With r2SCAN+rVV10, we obtain for the band of the symmetric Sn-N stretch of N bonded to two C and Sn (mixed with the skeletal bend at N bonded to two C and Sn; one mode per cell) at the reacting site after the step O-SiMe3* + Sn(NMe2)4 → O-Sn(NMe2)3* + SiMe3(NMe2) (earlier: SiMe3(NMe2) binds at O-H and loses NMe2 as HNMe2) on α-cristobalite SiO2(101) with 4.9 single silanols per nm² (1.6 nm² cell) (remark: such values missed their lab check in r2SCAN+rVV10; the product may have lower forms) a harm. freq. of 501 cm^-1 and a harmonic freq. (deuterated, H → D) of 445 cm^-1.